Simulation summary

With r2SCAN meta-GGA, we obtain for Al3BTa5 in No. 193 a mass density of 11.80 g/cm³, an energy above the convex hull of competing phases of -4 meV/atom, an atomisation energy per atom of 6.75 eV atom⁻¹ and a total density of states (TDOS) at EF of 0.24 per eV per atom.
Calculations on GeLiNbO5 in No. 62 with r2SCAN+rVV10 yield a mass density of 4.32 g/cm³, an energy above the convex hull of competing phases of 28 meV/atom and an atomisation energy per atom of 5.79 eV atom⁻¹.
With r2SCAN meta-GGA, we obtain for CdGeO3 in No. 15 a mass density of 5.94 g/cm³, an energy above the convex hull of competing phases of 5 meV/atom and an atomisation energy per atom of 4.33 eV atom⁻¹. As measured, it has a density of 5.7 g/cm³ (diopside type, direct density measurement).
Calculations on Al4Fe3Mn2 in No. 164 with DFT (PBEsol) yield a mass density of 6.00 g/cm³, an energy above the convex hull of competing phases of 108 meV/atom and a total density of states (TDOS) at EF of 0.73 per eV per atom.
With r2SCAN meta-GGA, we obtain for C2SSc4 in No. 166 a mass density of 3.40 g/cm³, an energy above the convex hull of competing phases of 9 meV/atom, an atomisation energy per atom of 6.04 eV atom⁻¹ and a total density of states (TDOS) at EF of 0.23 per eV per atom.
With r2SCAN meta-GGA, we obtain for MoO6Sr3 in No. 36 (no spin) a mass density of 4.15 g/cm³ and an atomisation energy per atom of 5.56 eV atom⁻¹.
Calculations on Ti2TcAl in Fm-3m with r2SCAN meta-GGA yield a mass density of 5.97 g/cm³, an energy above the convex hull of competing phases of 58 meV/atom, an atomisation energy per atom of 5.32 eV atom⁻¹ and a total density of states (TDOS) at EF of 0.35 per eV per atom.
Calculations on ErRhIn in P-62m with r2SCAN meta-GGA yield a mass density of 10.35 g/cm³, an energy above the convex hull of competing phases of 7 meV/atom and a total density of states (TDOS) at EF of 0.57 per eV per atom.